Simulation summary

Within hybrid DFT (HSE06), an As substitutional on S (As_S) (next to 1 Ga and 2 In) in InGaS2Se [Cm] (1 of 12 replaced) is found to have a computed largest spacing between adjacent energy levels near the Fermi level of 1.365 eV and a computed energy gap between occupied and unoccupied states of 0.000 eV.
Within hybrid DFT (HSE06), an Al substitutional on Zn (Al_Zn) (next to 3 S and 1 Se) in Zn4S2SeTe [Pm] (-2.4% biaxial strain in the (001) plane ({10-10} of the parent hexagonal lattice), 12.5% Al doping) is found to have a computed largest spacing between adjacent energy levels near the Fermi level of 1.059 eV and a computed energy gap between occupied and unoccupied states of 0.000 eV.
Cu2ZnSiSSe3 [P1] was studied in B3PW91, where its computed largest spacing between adjacent energy levels near the Fermi level equals 2.035 eV and its computed energy gap between occupied and unoccupied states equals 2.035 eV.
Te substituting for Ge in beta-Ge3N4 [P63/m] (1 in 12) was studied in DD-RSH-CAM, where its computed largest spacing between adjacent energy levels near the Fermi level equals 2.769 eV and its computed energy gap between occupied and unoccupied states equals 2.769 eV.